DFT results

With PBE+D3(BJ), we obtain for monoclinic MoSSe [No. 8] an a-axis lattice constant of 12.58 Å, a b-axis lattice constant of 3.217 Å, a unit cell dimension c of 5.568 Å, a crystal density of 6.181 g/cm³, a mean distance to the closest neighbouring atom of 2.439 Å and an interaxial angle β in the conventional cell of 99.20 degrees.
Calculations on P_Si (site 4 of 5) in 15R-carborundum [No. 160] (1 of 20 replaced) with GGA-PBE yield an a-axis lattice constant of 3.091 Å, a unit cell dimension c of 37.82 Å, a mean distance between the dopant and its 4 nearest neighbours of 1.840 Å and a change in cell volume per atom of -0.532 %.